Computed values

With HSE06@PBE, we obtain for a sheet of MoSeTe in P-3m1, No. 164 (4 layers) a theoretical bandgap of 1.0 eV.
With DFT-LDA, we obtain for the Si2CN4 (100) surface in Aea2, No. 41 (13.8 Å film) a theoretical bandgap of 3.6 eV.
With HSE06@PBE, we obtain for the (110) surface of SiSe2 in I-42d (8.5 Å film) a theoretical bandgap of 2.8 eV. When bulk SiSe2 (phase not stated) is measured, the band gap is 2.4 eV.
Calculations on the (001) surface of CrTe in Fm-3m (11.4 Å film) with BLYP yield a theoretical bandgap of 0.0 eV. Measurements on bulk CrTe (B8_1 (NiAs type), P63/mmc) find a band gap of 0 eV (metallic, no gap).